First-principles data

r²SCAN gives Li3AuZnGaAs3 (C2221) a K_0 of 63 GPa. r²SCAN gives Cu4MgNiGa2S8 (I-4m2) a density of 4.11 g/cc, an energy above the convex hull of competing phases of 44 meV atom⁻¹, an E_coh per atom of 3.87 eV/atom and a total DOS at the Fermi energy of 0.48 per eV per atom.